Calculated properties

1. RbLu(SeO4)2 (C2/m): HSE06 theoretical min. direct gap 6.10 eV, theoretical band gap with SOC 5.99 eV
2. CoPO4 (Pna21): HSE06 theoretical min. direct gap 3.07 eV
3. Rb2Mn2InCl7 (I4/mmm): HSE06 theoretical min. direct gap 5.18 eV
4. K3PtIn3O8 (R-3m): HSE06 theoretical min. direct gap 3.72 eV, theoretical band gap with SOC 3.47 eV, theoretical smallest direct gap including spin–orbit coupling (SOC) 3.57 eV
5. Ba2YCr2F11 (P32): HSE06 theoretical min. direct gap 4.27 eV
6. Sr4As2O (I4/mmm): HSE06 theoretical min. direct gap 1.90 eV, theoretical band gap with SOC 1.75 eV
7. Tl2Ca2USe6 (C2/m): r2SCAN+rVV10 theoretical min. direct gap 0.93 eV, theoretical band gap with SOC 0.76 eV
8. Ba3Al2ThO8 (P-3m1): r2SCAN theoretical min. direct gap 4.56 eV, theoretical band gap with SOC 4.51 eV
9. Na4FeH6 (P4/mnc): HSE06 theoretical min. direct gap 3.35 eV, theoretical band gap with SOC 3.31 eV
10. Cs2KCmCl6 (Fm-3m): HSE06 theoretical min. direct gap 6.11 eV, theoretical band gap with SOC 5.58 eV
11. C17H17N3O2S (P21): HSE06 theoretical min. direct gap 4.51 eV, theoretical band gap with SOC 4.50 eV
12. LiMnInI4 (P21/m): r2SCAN+U+rVV10 theoretical min. direct gap 3.02 eV, theoretical band gap with SOC 2.79 eV
13. V3O6(AsO4) (P-4m2): HSE06 theoretical min. direct gap 3.03 eV, theoretical band gap with SOC 3.03 eV
14. Rb2NaAlH6 (Fm-3m): HSE06 theoretical min. direct gap 3.75 eV, theoretical band gap with SOC 3.31 eV
15. La2AuGaTe5 (Cmc21): HSE06 theoretical min. direct gap 0.47 eV, theoretical band gap with SOC 0.26 eV, theoretical smallest direct gap including spin–orbit coupling (SOC) 0.26 eV
16. ordered Hf0.5Ti0.5Se2 (P2/m): HSE06 theoretical min. direct gap 0.61 eV, theoretical band gap with SOC 0.27 eV, theoretical smallest direct gap including spin–orbit coupling (SOC) 0.42 eV